First-principles data

Compound	Space group	Method	Result
YSbO4	C2/c	r2SCAN	electron mass 2° off the c-axis 0.36 m_0; electron effective mass m_e* along the b direction 0.46 m_0; conduction-band effective mass 2° off the bc-plane normal 0.50 m_0
Mg6PdCd2	P-62m	r2SCAN	absorption cross section per unit volume of a small sphere in water from 400 to 700 nm 8.7 μm²/μm³; absorption cross section per unit volume of a small sphere in water from 700 to 1350 nm 2.7 μm²/μm³
CuIn2PuO8	P-1	r2SCAN+U	net magnetization 0.0 μB/atom
C13H10ClNO2	P1	r2SCAN+rVV10	atomic volume 10 Å^3/atom
MgPtCuAu	Pmmm	r2SCAN	Fermi-level DOS including spin-orbit effects 0.19 per eV per atom
BaZn2GaAl	I4mm	r2SCAN	heat of formation -0.3 eV/atom
CdNpCl6	C2/m	r2SCAN+rVV10	in-plane electron effective mass 25 m_0; electron DOS mass m_de 15 m_0; conduction band effective density of states N_c at 300 K 1.4e+21 per cm³; separation between the lowest conduction band and the next one of the same spin 0.00 eV; effective hole mass 21 m_0; in-plane m_h* 20 m_0
ordered Hf0.75Zr0.25Pt	Pm	r2SCAN	Hf–Pt nearest-neighbor distance 2.74 Å; Zr–Pt nearest-neighbor distance 2.74 Å